Simulation summary

vdW-DF2 run on Pt7W [Fm-3m, #225] (remark: doubtful) finished: density of states within about 0.2 eV of the Fermi level = 1.348 states/eV per atom
rMS-RPBEl run on CGa2GeMn4 [P-3m1, #164] finished: density of states within about 0.2 eV of the Fermi level = 0.558 states/eV per atom, spin polarisation near the Fermi level = -28.75 %, largest spin moment on one atom = 3.396 μB
r²SCAN+rVV10 run on PbTi3 [Cmcm, #63] finished: density of states within about 0.2 eV of the Fermi level = 0.966 states/eV per atom
HSE06 run on Al2Mo2Ti [P4/mbm, #127], -2.4% biaxial strain in the (110) plane finished: density of states within about 0.2 eV of the Fermi level = 0.173 states/eV per atom, energy relative to the unstrained cell = 23.34 meV/atom, mean in-plane stress, positive in tension = -10.51 GPa